When Mo substituting for Co at the coincidence interface of Si-terminated CoSi2(111) with β-Si3N4(0001) (Γ = 1/0.49 atoms/nm², 4:1 interface supercell, twisted by 0°, Si3N4 lattice strained -1.2% and -1.2%) is calculated with r²SCAN (remark: not checked against measurements; an idealized interface, with no sites tried inside the Si3N4; depends on the coverage, as the cell is narrow; the fracture surfaces are metastable), the free-surface segregation energy from its most stable form, off the lattice sites beside an empty Co site, in bulk CoSi2 (negative if bound) (solute on the CoSi2 fracture surface) is -0.83 eV.